We ran r²SCAN + T-matrix and Boltzmann transport on Na_C in 4H-silicon carbide (4H polytype, C(h) site, +2 charge state, 1 unpaired electron, off-site Na akin to an interstitial adjacent to a vacancy, 1×10^20 cm⁻³ defects, no phonon–carrier scattering, T=300 K, RTA solution of the BTE) (remark: this method missed its lab check on dopants that give free carriers; the defect's scattering is probably a little low; leaves out scattering by the defect's spin or reorientation; may not be converged in the phonon mesh) and found that its phonon frequency f_50 at 50% of the accumulated κph is 2.4 THz and its phonon mean-free-path threshold below which 50% of heat conduction occurs is 1200 nm.